Simulation summary

1. CdHRb2Sb(010) surface [P2_1/m], 7.1 Å thick film: HISS+SOC ionization potential 3.18 eV
2. VWSn [I4/mmm], (110) surface, 4.5 Å film: WC net magnetic moment 0.29 μB per atom
3. CdP2Rb4 [R-3m]: PET-OMat-S (machine-learned potential) volume 41.6 Å³ per atom
4. Ba2Ga3SiZn4 [P-4m2], neutral Ga vacancy (4-fold site), 30-atom supercell: GGA-PBEsol density of states within about 0.4 eV of the Fermi level 0.437 states/eV per atom
5. PPt3Sr [C2/m], neutral Sr vacancy, 30-atom host supercell, chemical potentials taken from the elemental phases: GGA-PBEsol formation energy 4.00 eV
6. Mo2S6Ta [Cm], ultrathin sheet, number of layers: 1: rVV10 work function 5.94 eV
7. La3ScO [Pm-3m], neutral La vacancy, 35-atom cell: r2SCAN meta-GGA density of states within about 0.4 eV of the Fermi level 1.005 states/eV per atom
8. B2PSb(11-20) surface [R3m], 8.6 Å thick film: HSE06 hybrid DFT ionization potential 5.24 eV
9. BaGaZn [P6_3/mmc]: GGA-PBEsol (remark: without LO-TO splitting) highest zone-center phonon frequency 184 cm⁻¹
10. Pt2ZnGe [P21/m]: DFT-LDA density of states within about 0.4 eV of the Fermi level 0.285 states/eV per atom
11. Ba3CaO9Ru2 [P-3m1]: HSE12s density of states within about 0.4 eV of the Fermi level 0.360 states/eV per atom
12. CoIn8Ir3 [P422]: GGA-PBEsol volume 19.3 Å³ per atom
13. ordered Sn0.6Ge0.4 [Imma]: HSE06 hybrid DFT density of states within about 0.4 eV of the Fermi level 0.065 states/eV per atom
14. AlMg2Pt4Si3 [P-4m2], neutral Pt-on-Si antisite (8-fold site), 40-atom supercell: LAK density of states within about 0.4 eV of the Fermi level 0.321 states/eV per atom
15. In5Ga2P4As3 [Cm], Si substituting for P (site 3 of 4), 1 in 12: mBEEF (remark: doubtful: it includes the strain energy of another functional's geometry) substitution energy 1.90 eV
16. Rh8W, film, in (110) orientation,, film thickness ~11 Å, {100}-oriented with respect to the parent cubic axes, Co in place of the outermost Rh: GGA-PBEsol work function 4.47 eV
17. CrI6LiRb2, film, in (10-10) orientation,, roughly 14 angstroms thick, using the ordered phase's crystallographic axes, outermost iodine atoms replaced by chlorine: HSE03 electron affinity 3.74 eV
18. AlInLa2Zn2 [Cm]: HSE06 hybrid DFT density of states within about 0.4 eV of the Fermi level 0.463 states/eV per atom, shear modulus (Hill average) 41.25 GPa, Young's modulus (Hill average) 99.24 GPa, Poisson's ratio (Hill average) 0.203, longitudinal speed of sound in a polycrystal 4.224 km/s, transverse speed of sound in a polycrystal 2.579 km/s
19. InLaNi [P-62m]: HISS density of states within about 0.2 eV of the Fermi level 0.668 states/eV per atom
20. YMnC2 [P63/mmc], (11-20) surface, 8.4 Å film: HSE06 hybrid DFT calculated band gap 0.00 eV
21. CuGaPt2(100) surface [I4/mmm], 7.9 Å thick film: DFT-LDA (remark: doubtful: it includes the strain energy of another functional's geometry) surface energy 2.26 J/m²
22. AsBiSc2Zr2 [I4mm], P substitutional on Bi, 1 out of 5: HSE06 hybrid DFT density of states within about 0.4 eV of the Fermi level 0.676 states/eV per atom
23. LaMgPd2Zn(100) surface [I-4m2], 8.0 Å thick film: r2SCAN meta-GGA work function 3.59 eV
24. Ag4RhSc5(101) surface [P4/mmm], 6.5 Å thick film: r2SCAN meta-GGA surface energy 1.40 J/m²
25. Bi2O4Sr [C2/m], Br substitutional on O (site 3 of 4), 1 out of 16: r2SCAN+D3(BJ) substitution energy 2.51 eV
26. Pd2Sn [P-62m], neutral Pd vacancy (12-fold site), Sn-rich environment, 27 atoms per supercell: HSE06 hybrid DFT (remark: doubtful: it includes the strain energy of another functional's geometry) formation energy 0.26 eV
27. MoNiPtV [Pmmm], Ti substitutional on vanadium, 1 out of 8: r2SCAN meta-GGA lattice constant a 3.621 Å, lattice constant b 3.776 Å, lattice constant c 3.951 Å, mean distance from the doped site to its 12 nearest neighbours 2.701 Å, change in volume per atom 0.533 %
28. Ca3RhSr [P-1]: MACE-MPA-0 (machine-learned potential) formation energy -0.23 eV per atom
29. Ag2S3Sb(100) surface [Imm2], 9.2 Å thick film: DFT-LDA ionization potential 5.74 eV
30. MnCoTe2 [P-4m2], sheet, 1 layer: rVV10+SOC density of states within about 0.2 eV of the Fermi level 0.765 states/eV per atom, largest orbital moment on one atom, in size 0.047 μB
31. NbS4Se2Sn2 [C2/m]: r2SCAN+D3(BJ) volume 23.4 Å³ per atom
32. Ti2MnTe6, As substituting for Te (next to 2 Mn and 1 Ti) in a sheet, 1 in 18: HISS (remark: doubtful) spin polarisation near the Fermi level 38.96 %, net spin moment of the cell 9.773 μB